According to WC, TiRuRhGe (F-43m) (fixed MnRuRhGe cell) has a density of states within about 0.2 eV of the Fermi energy of 1.203 states/eV per atom and a mean carrier speed at the Fermi energy of 1.949 10⁵ m/s.
At the HSE level, PdAg3N (Pm-3m) shows a density of states within about 0.2 eV of the Fermi energy of 0.050 states/eV per atom, a polycrystalline shear modulus in the Voigt-Reuss-Hill approximation of 41.88 GPa, an E_VRH of 111.9 GPa, an elastic stiffness constant C11 of 199.5 GPa, an elastic stiffness constant C12 of 70.04 GPa and an elastic stiffness constant C44 of 31.07 GPa.
At the HSE06+D3(BJ) level, Nb2CSe2 (R-3m) shows a density of states within about 0.2 eV of the Fermi energy of 0.186 states/eV per atom.
At the LDA (VWN) level, Hf2TiSb (P4/mmm) shows a density of states within about 0.2 eV of the Fermi energy of 1.403 states/eV per atom, a mean carrier speed at the Fermi energy of 2.068 10⁵ m/s and a maximum spin magnetic moment on a single atom of 0.000 μ_B.
According to r²SCAN, ZrTiAs2 (P-6m2) has a density of states within about 0.2 eV of the Fermi energy of 0.400 states/eV per atom.
At the GGA-PBEsol level, Ba2TiS2Se2 (I4/mmm) shows a density of states within about 0.2 eV of the Fermi energy of 0.180 states/eV per atom, a polycrystalline shear modulus in the Voigt-Reuss-Hill approximation of 28.80 GPa, an E_VRH of 74.20 GPa, an elastic stiffness constant C11 of 114.0 GPa, an elastic stiffness constant C12 of 44.51 GPa and an elastic stiffness constant C13 of 27.11 GPa.
At the HISS level, Ta5V (P4/mmm) shows a density of states within about 0.2 eV of the Fermi energy of 1.021 states/eV per atom.
At the optB88-vdW+U level, HfGeN2O (I4mm) (fixed HfZrN2O cell) shows a density of states within about 0.2 eV of the Fermi energy of 0.078 states/eV per atom.
According to MS-B86bl, TiTaAlN (P-6m2) has a density of states within about 0.2 eV of the Fermi energy of 0.399 states/eV per atom.
At the GGA-PBEsol level, Sc2Ti4C3 (C2/m) (fixed Zr4Sc2C3 cell) shows a density of states within about 0.2 eV of the Fermi energy of 0.827 states/eV per atom.
According to GGA-PBEsol, MnNi7 (Fm-3m) (-2.25% biaxial strain parallel to (001)) has a density of states within about 0.2 eV of the Fermi energy of 1.265 states/eV per atom, a spin polarization ratio near the Fermi energy of -51.68 %, a maximum spin magnetic moment on a single atom of 3.088 μ_B, an E_strain of 10.65 meV/atom and a mean in-plane stress (negative in compression) of -7.363 GPa.
According to GGA-PBEsol, In4LaY (F-43m) has a density of states within about 0.2 eV of the Fermi energy of 0.579 states/eV per atom, a polycrystalline shear modulus in the Voigt-Reuss-Hill approximation of 35.02 GPa, an E_VRH of 89.08 GPa, an elastic stiffness constant C11 of 115.6 GPa, an elastic stiffness constant C12 of 39.82 GPa and an elastic stiffness constant C44 of 33.23 GPa.
At the r²SCAN level, KGeO3 (P4mm) shows a density of states within about 0.2 eV of the Fermi energy of 1.028 states/eV per atom, a Drude ħω_p (rms average over x, y and z) of 2.579 eV, a Drude ħω_p (ab-plane component) of 3.147 eV, a c-axis Drude plasma frequency of 0.376 eV, an orientation-averaged ρλ product of 20.77 10⁻¹⁶ Ω m² and an in-plane ρ_0 × λ (⊥ c) of 14.68 10⁻¹⁶ Ω m².
At the MS2 level, TaAl (P63/mmc) shows a density of states within about 0.2 eV of the Fermi energy of 0.474 states/eV per atom and a mean carrier speed at the Fermi energy of 5.912 10⁵ m/s.
According to WC, Fe2Pd3Au (P4/mmm) has a density of states within about 0.2 eV of the Fermi energy of 0.749 states/eV per atom, a spin polarization ratio near the Fermi energy of -60.79 % and a maximum spin magnetic moment on a single atom of 3.047 μ_B.
At the GAM level, ZnCuAl (Ama2) shows a density of states within about 0.2 eV of the Fermi energy of 0.159 states/eV per atom.
According to WC, MgScCu4 (F-43m) (under uniaxial strain of -2% in the [111] direction) has a density of states within about 0.2 eV of the Fermi energy of 0.529 states/eV per atom.
At the AM05 level, Al4Sb3As (R-3m) (under 6 GPa) shows a density of states within about 0.2 eV of the Fermi energy of 0.375 states/eV per atom.
According to GGA-PBEsol, HfWCS (P-6m2) has a density of states within about 0.2 eV of the Fermi energy of 0.428 states/eV per atom, a polycrystalline shear modulus in the Voigt-Reuss-Hill approximation of 80.35 GPa, an E_VRH of 213.9 GPa, an elastic stiffness constant C11 of 325.0 GPa, an elastic stiffness constant C12 of 121.5 GPa and an elastic stiffness constant C13 of 167.8 GPa.
According to r²SCAN, Ga3AlN3P (P3m1) has a density of states within about 0.2 eV of the Fermi energy of 0.043 states/eV per atom.
According to rev-vdW-DF2, Ca3Cd2Al (P4/mmm) has a density of states within about 0.2 eV of the Fermi energy of 0.547 states/eV per atom.
At the rSCAN level, IrGe (Pnma) (on the lattice of IrSi) shows a density of states within about 0.2 eV of the Fermi energy of 0.411 states/eV per atom.
According to r2SCAN+rVV10, MgNiSb (F-43m) (fixed InNiSb cell) has a density of states within about 0.2 eV of the Fermi energy of 0.517 states/eV per atom, a mean carrier speed at the Fermi energy of 6.391 10⁵ m/s and a maximum spin magnetic moment on a single atom of 0.000 μ_B.
At the HSE level, Rh3Al5 (P4mm) shows a density of states within about 0.2 eV of the Fermi energy of 0.350 states/eV per atom.